Simulation summary

Compound, Case, Theory, Remark, Result
H-covered Ge(111), "reaction GeH4(g) + H* → GeH3* + H2(g) (exchange with a surface group; the molecule's Ge atom gives one of its own H atoms to the leaving group, and takes the surface's) at a surface Ge atom, 1.25 nm² cell", rev-vdW-DF2//r2SCAN+rVV10, not checked against measurements, "activation energy from the adsorbed state 1.94 eV; ETS − E(separated reactants) 1.81 eV; reverse activation energy from the adsorbed products 2.32 eV; energetic span of the reaction path, desorption included (largest rise from any state to a later one) 1.94 eV"
bare monoclinic HfO2(-111), "reaction SiCl3* → SiCl2* + Cl* (further dissociation; following Si2Cl6 → SiCl3* + SiCl3*; the grafted Si is bonded to one O of the surface; SiCl3 = trichlorosilyl), 1.31 nm² cell", rev-vdW-DF2//r2SCAN+rVV10, not checked against measurements, Ea 0.80 eV; ΔE‡_rev 0.70 eV
low-cristobalite SiO2(101) carrying 4.9 single (Q³) SiOH groups per 100 Å², "reaction O-H* + ZrCp(NMe2)3 → O-Zr(NMe2)3* + CpH (first ligand exchange), slab area 1.63 nm² per cell", rev-vdW-DF2//r2SCAN+rVV10, r2SCAN+rVV10 missed its lab check on barriers; a barrierless path may exist; a higher saddle may lie on the way, activation energy from the adsorbed state 0.80 eV; barrier height measured from the separated reactants -0.19 eV
otherwise clean InSb(110), "reaction H2(g) + CH3* → H* + CH4(g) (exchange with a surface group; the molecule's H atom bonds to the surface group's C atom, and the rest of the molecule stays on the surface) at a surface In atom, a neighbouring Sb bears H, 1.80 nm² cell", HSE06-D3(BJ)//r2SCAN+rVV10, not checked against measurements, "activation energy from the adsorbed state 1.42 eV; ETS − E(separated reactants) 1.31 eV; reverse activation energy from the adsorbed products 1.69 eV; energetic span of the reaction path, desorption included (largest rise from any state to a later one) 1.42 eV"
H-terminated Si(110) (one H per surface Si atom), "etch step (*Si)(*SiH)2Si• + Br2(g) → (*Si)(*SiH)2SiBr + Br(g) (the dangling bond taking Br from Br2), supercell cross-section 1.25 nm²", r2SCAN+rVV10, this method missed its lab check on barriers; no saddle was found; semilocal DFT tends to lower or remove radicals' barriers, "forward barrier from the starting geometry of the path 0.00 eV; overall reaction barrier, taken as the greatest climb from any state to a later one on the energy profile including desorption 0.50 eV"
(0001) surface of β-Si3N4 covered with NH2 (6.0 nm⁻²) and NH (6.0 nm⁻²), "reaction N-H* + N-Sn(NMe2)3* → (N)2Sn(NMe2)2* + HNMe2 (later ligand exchange; following N-H* + Sn(NMe2)4 → N-Sn(NMe2)3* + HNMe2; the grafted Sn is bonded to one NH of the surface), slab area 1.50 nm² per cell", r2SCAN+rVV10, this method missed its lab check on barriers; may be largely strain, Ea 1.15 eV; reverse activation energy relative to the adsorbed products 0.91 eV
"Si0.5Ge0.5(100)-(2×1), with one H on each dimer atom", "etch step (*Si)2(*SiH)GeH → the surface without it + GeH2(g) (GeH2 leaving, with its neighbour's H), at the Ge that starts bonded to H at 1.54, Si at 2.40, Si at 2.41 and Si at 2.44 Å, whose 2.41 Å bond breaks, whose 2.40 Å bond breaks, whose 2.44 Å bond breaks, 1.22 nm² cell", RPBE//r2SCAN+rVV10, r2SCAN+rVV10 missed its lab check on barriers; for the first to leave a perfect terrace; one random arrangement of the alloy; the products lie above the transition state; the saddle covers only part of the step, Ea 1.43 eV
(100) facet of LiF, "ligand transfer F* + NbCl5 → Cl* + NbFCl4, which hands Cl to a top Li atom (originally bonded to 5 F), 1.18 nm^2 surface supercell", r2SCAN+rVV10, this method missed its lab check on barriers; a higher saddle may lie on the way; a lower path may exist, "activation energy from the adsorbed state 0.82 eV; ETS − E_separated reactants -0.44 eV; reverse activation energy from the adsorbed products 0.57 eV; effective barrier including desorption, defined as the largest rise from any state to a later state 1.31 eV"
"amorphous Si2N2O with NH2, OH and NH surface densities of 1.7, 3.4 and 3.4 nm⁻², respectively", "etch step (*N)(*O)2SiF + H2O(g) → (*O)2SiF(OH) + *NH (H2O breaking the Si-N back bond), Si bound before reaction to one F (1.59 Å), two O (1.62 and 1.62 Å) and one N (1.70 Å), of which the 1.70 Å bond breaks, 1.18 nm² in-plane cell", r2SCAN+rVV10, "this method missed its lab check on barriers; a lower path may exist; its edge-sharing tetrahedra may be unusually reactive; one patch of a glass that a learned potential made; one site of one small amorphous model; the path runs on past a lower adduct; the surface is metastable, as it has a lower form", activation energy from the adsorbed state 1.60 eV; energy of the transition state with respect to the infinitely separated reactants 0.75 eV; back-reaction barrier from an intermediate 1.20 eV
otherwise clean (110)-oriented InAs surface, "reaction Cl* + H* → HCl(g) (recombinative desorption) at two top atoms that face each other across a trough (In-Cl and As-H), periodic surface cell, 1.57 nm²", r2SCAN+rVV10, this method missed its lab check on barriers, "Ea 0.48 eV; reverse activation energy from the adsorbed products 0.00 eV; energetic span of the reaction path, desorption included (largest rise from any state to a later one) 1.05 eV"
"α-phase Al2O3(0001) surface after hydroxylation, with an areal density of bridging OH of 15.3 nm⁻²", "reaction Ni(CO)4 → Ni(CO)3* + CO (neutral ligand's displacement), periodic surface cell, 1.37 nm²", rev-vdW-DF2//r2SCAN+rVV10, not checked against measurements, "activation energy from the adsorbed state 1.04 eV; ETS − E(separated reactants) 0.67 eV; reverse activation energy from the adsorbed products 0.32 eV; energetic span of the reaction path, desorption included (largest rise from any state to a later one) 1.04 eV"
InN(10-10) clean surface, "reaction Ga(CH3)3(g) → Ga(CH3)2* + CH3* (dissociative adsorption; Ga(CH3)2 goes to the N atom and CH3 to the In atom) at two top atoms that face each other across a trough (bare In and bare N), periodic surface cell, 1.61 nm²", HSE06-D3(BJ)//r2SCAN+rVV10, r2SCAN+rVV10 missed its lab check on barriers, activation energy from the adsorbed state 0.04 eV; ETS − E(separated reactants) -1.99 eV; ΔE‡_rev 0.26 eV